DFT results

rev-vdW-DF2//r2SCAN+rVV10 predicts that the reaction O(surface) + Cl2(g) → 2 Cl(surface) + 1/2 O2(g) on rearranged form of bare β-Ga2O3(010), after replacing 5.1 O per nm² by 2 Cl each (1.37 nm² cell) (remark: not checked against measurements; a rebuilt layer, which a real surface needn't reach) has a mean reaction energy between zero coverage and this coverage of -1.03 eV. RPA@PBEsol//r2SCAN+rVV10 predicts that the reaction O(surface) + 2 HCl(g) → 2 Cl(surface) + H2O(g) on initially bare amorphous Al2O3, after replacing 2.7 O per nm² by 2 Cl each (1.11 nm² cell) (remark: not checked against measurements; a rebuilt layer, which a real surface needn't reach; one patch of a glass that a learned potential made) has a mean reaction energy between zero coverage and this coverage of -1.36 eV. rev-vdW-DF2//r2SCAN+rVV10 predicts that the reaction H(g) → H(surface) on initially bare Al(100), after adsorbing 25.1 H per nm² (1.27 nm² cell) (remark: r2SCAN+rVV10 missed its lab check; a rebuilt layer, which a real surface needn't reach) has a mean reaction energy between zero coverage and this coverage of -2.41 eV. RPBE//r2SCAN+rVV10 predicts that the reaction 1/2 S2(g) → S(surface) on S-covered Ir(111) at a coverage of 1.3 S atoms/nm², starting from the clean surface (0.76 nm² surface cell) (remark: r2SCAN+rVV10 missed its lab check) has a mean reaction energy between zero coverage and this coverage of -2.58 eV. r2SCAN+rVV10 gives the reaction HBr(g) → Br(surface) + 1/2 H2(g) on Br-covered Si(100) at 3.4 Br atoms/nm², starting from the clean p(2×2) buckled-dimer surface (1.18 nm² surface cell) (remark: this method missed its lab check on metals) a mean reaction energy between zero coverage and this coverage of -1.95 eV. rev-vdW-DF2//r2SCAN+rVV10 predicts that the reaction O(surface) + Br2(g) → 2 Br(surface) + 1/2 O2(g) on MgO(100), bare before modification, with each of 5.7 O per nm² replaced by 2 Br (1.41 nm² surface cell) (remark: not checked against measurements; a rebuilt layer, which a real surface needn't reach) has a mean reaction energy between zero coverage and this coverage of 0.85 eV. rev-vdW-DF2//r2SCAN+rVV10 predicts that the reaction O(surface) + Cl2(g) → 2 Cl(surface) + 1/2 O2(g) on initially bare RuO2(110), after replacing 0.9 O per nm² by 2 Cl each (1.18 nm² cell) (remark: not checked against measurements) has a mean reaction energy between zero coverage and this coverage of -1.62 eV. RPBE//r2SCAN+rVV10 gives the reaction H2O(g) → O(surface) + H2(g) on O-covered Cu(111) at a coverage of 13.7 O atoms/nm², starting from the clean surface (0.66 nm² surface cell) (remark: r2SCAN+rVV10 missed its lab check; a rebuilt layer, which a real surface needn't reach) a mean reaction energy between zero coverage and this coverage of 1.38 eV. rev-vdW-DF2//r2SCAN+rVV10 gives the reaction OH(surface) + HF(g) → F(surface) + H2O(g) on AlN(10-10), with one OH on each top Al and one H on each top N, after replacing 4.3 OH per nm² by F (0.93 nm² cell) (remark: not checked against measurements; the starting surface has a lower form) a mean reaction energy between zero coverage and this coverage of -0.43 eV and a ΔEr averaged over the coverage interval starting at 2.2 nm⁻² and ending at this coverage of -0.43 eV. HSE06//r2SCAN+rVV10 predicts that the reaction O(surface) + F2(g) → 2 F(surface) + 1/2 O2(g) on initially bare bixbyite In2O3(111), after replacing 6.8 O per nm² by 2 F each (1.78 nm² cell) (remark: not checked against measurements; a rebuilt layer, which a real surface needn't reach) has a mean reaction energy between zero coverage and this coverage of -4.57 eV. r2SCAN+rVV10 gives the reaction HF(g) → HF(surface, split or whole) on a-SiO₂ with free OH groups (restructured, HF uptake of 2.8 molecules nm⁻²) (1.45 nm² surface cell) (remark: not checked against measurements; a rebuilt layer, which a real surface needn't reach; its edge-sharing tetrahedra may be unusually reactive; one patch of a glass that a learned potential made) a mean reaction energy between zero coverage and this coverage of -1.72 eV and a ΔEr averaged over the coverage interval starting at 1.4 nm⁻² and ending at this coverage of -1.45 eV. r2SCAN+rVV10 predicts that the reaction O(surface) + Br2(g) → 2 Br(surface) + 1/2 O2(g) on m-ZrO₂(-111), clean before modification, with 3.0 O nm⁻² converted to 2 Br each (1.33 nm² surface cell) (remark: not checked against measurements) has a mean reaction energy between zero coverage and this coverage of -0.48 eV. RPBE//r2SCAN+rVV10 predicts that the reaction HBr(g) → HBr(surface, split or whole) on rearranged bare monoclinic HfO₂(001) after adsorption of 5.7 HBr/nm² (1.05 nm² surface cell) (remark: not checked against measurements; a rebuilt layer, which a real surface needn't reach) has a mean reaction energy between zero coverage and this coverage of -0.91 eV and a ΔEr averaged over the coverage interval starting at 2.8 nm⁻² and ending at this coverage of -0.65 eV. RPBE//r2SCAN+rVV10 gives the reaction H(g) → H(surface) on H/InP(110) with 2.7 H atoms nm⁻² adsorbed on the originally clean surface (1.47 nm² surface cell) (remark: r2SCAN+rVV10 missed its lab check on metals) a mean reaction energy between zero coverage and this coverage of -2.32 eV. RPBE//r2SCAN+rVV10 gives the reaction HCl(g) → HCl(surface, split or whole) on hydroxylated rutile SnO2(110), with 4.7 terminal OH and 4.7 bridging OH per nm², after adsorbing 3.1 HCl per nm² (1.29 nm² surface cell) (remark: not checked against measurements; sensitive to the slab's thickness) a mean reaction energy between zero coverage and this coverage of -0.62 eV and a ΔEr averaged over the coverage interval starting at 1.6 nm⁻² and ending at this coverage of -0.54 eV. rev-vdW-DF2//r2SCAN+rVV10 gives the reaction N(surface) + 3/2 Cl2(g) → 3 Cl(surface) + 1/2 N2(g) on GaN(10-10), bare before modification, with each of 4.1 N per nm² replaced by 3 Cl (0.99 nm² surface cell) (remark: not checked against measurements; a rebuilt layer, which a real surface needn't reach) a mean reaction energy between zero coverage and this coverage of -5.09 eV. rev-vdW-DF2//r2SCAN+rVV10 gives the reaction H(surface) + 1/2 I2(g) → I(surface) + 1/2 H2(g) on Si0.5Ge0.5(100)-(2×1), with one H on each dimer atom, after replacing 6.5 H per nm² by I (1.23 nm² cell) (remark: r2SCAN+rVV10 missed its lab check on metals; one random arrangement of the alloy) a mean reaction energy between zero coverage and this coverage of -0.87 eV. r2SCAN+rVV10 gives the reaction 1/2 Cl2(g) → Cl(surface) on initially bare Mo(100), after adsorbing 15.2 Cl per nm² (0.79 nm² cell) (remark: this method missed its lab check; a rebuilt layer, which a real surface needn't reach; r2SCAN+rVV10's magnetism here may be an artefact) a mean reaction energy between zero coverage and this coverage of -2.39 eV and a ΔEr averaged over the coverage interval starting at 10.1 nm⁻² and ending at this coverage of -1.06 eV. RPBE//r2SCAN+rVV10 predicts that the reaction 1/2 F2(g) → F(surface) on initially bare W(110), after adsorbing 21.2 F per nm² (0.85 nm² cell) (remark: r2SCAN+rVV10 missed its lab check; a rebuilt layer, which a real surface needn't reach) has a mean reaction energy between zero coverage and this coverage of -3.28 eV and a ΔEr averaged over the coverage interval starting at 14.2 nm⁻² and ending at this coverage of -3.00 eV. rev-vdW-DF2//r2SCAN+rVV10 gives the reaction H2O(g) → O(surface) + H2(g) on O/TiN(100) with 16.8 O atoms nm⁻² adsorbed on the originally clean surface (0.71 nm² surface cell) (remark: not checked against measurements; a rebuilt layer, which a real surface needn't reach; the slab may be too thin) a mean reaction energy between zero coverage and this coverage of -0.67 eV. rev-vdW-DF2//r2SCAN+rVV10 gives the reaction HF(g) → HF(surface, split or whole) on HF-adsorbed β-Si₃N₄(10-10) (6.8 molecules/nm², initially bare) (1.32 nm² surface cell) (remark: not checked against measurements; a rebuilt layer, which a real surface needn't reach) a mean reaction energy between zero coverage and this coverage of -3.19 eV and a ΔEr averaged over the coverage interval starting at 4.5 nm⁻² and ending at this coverage of -0.85 eV. rev-vdW-DF2//r2SCAN+rVV10 gives the reaction O(surface) + 2 HF(g) → 2 F(surface) + H2O(g) on initially bare wurtzite ZnO(10-10) after substituting 2 F for each of 8.9 O per nm² (1.34 nm² surface cell) (remark: not checked against measurements) a mean reaction energy between zero coverage and this coverage of -1.27 eV and a ΔEr averaged over the coverage interval starting at 6.0 nm⁻² and ending at this coverage of -0.82 eV. HSE06//r2SCAN+rVV10 predicts that the reaction OH(surface) + 1/2 Br2(g) → Br(surface) + 1/2 O2(g) + 1/2 H2(g) on a-InGaZnO₄ with surface OH (rearranged structure) after OH → Br exchange at 0.9 sites/nm² (1.16 nm² surface cell) (remark: not checked against measurements; one patch of a glass that a learned potential made) has a mean reaction energy between zero coverage and this coverage of 0.95 eV. RPBE//r2SCAN+rVV10 gives the reaction HF(g) → HF(surface, split or whole) on anatase TiO₂(101) with 5.2 HF per nm² adsorbed on the clean surface (1.16 nm² surface cell) (remark: not checked against measurements) a mean reaction energy between zero coverage and this coverage of -0.78 eV and a ΔEr averaged over the coverage interval starting at 3.4 nm⁻² and ending at this coverage of -0.78 eV.